wurtzite MgSe in No. 186 / r²SCAN / calculated band gap: 3.36 eV; vs observed: MgSe (zinc blende, F-43m): band gap = 4.05 eV (300 K)
AuAlS2 in P42/m / rev-vdW-DF2 / calculated band gap: 2.85 eV
La3H2FCl6 in No. 8 / rVV10 / calculated band gap: 3.98 eV
Mg4PdIn in No. 97 / HSE06 / calculated band gap: 0.00 eV
MgO in No. 176 / GW (G₀W₀@HSE06) / calculated band gap: 6.16 eV; vs observed: MgO (magnesia, Fm-3m): band gap = 7.8 eV
BaIr2Ru in No. 160 / HISS / calculated band gap: 0.00 eV
B2PSb in No. 160 / HSE06 / calculated band gap: 0.95 eV
Mg2ZnCdPt2O8 in No. 44 / PBEsol / calculated band gap: 0.94 eV